Computed values

a-InGaZnO₄ (cooling rate 270 K/ps), In atom (neighbours O at 2.04, 2.25 and 2.36 Å; H at 1.92 Å; nearest metal In at 3.30 Å; 1.8 Å from the defect) with the most spin in its sphere at an O vacancy holding one H (charge 0; as H on metal; the missing O was bonded to 2 In and 1 Zn; nearest metals In at 1.8 Å, In at 2.0 Å, In at 2.6 Å, Ga at 3.2 Å and Ga at 3.3 Å); HSE06 on r2SCAN geometries (remark: not checked against measurements; a learned potential made the glass; this method's Ga and In couplings were 30 to 70% too small in two measured radicals; the isotropic part lacks core polarization; this form is never the stable one in HSE06); A_iso(¹¹⁵In) 4392 MHz; smallest-magnitude principal value of the ¹¹⁵In hyperfine tensor 4291 MHz; principal hyperfine parameter Aii of ¹¹⁵In (second largest in magnitude) 4294 MHz; ¹¹⁵In hyperfine coupling tensor principal component (largest in magnitude) 4590 MHz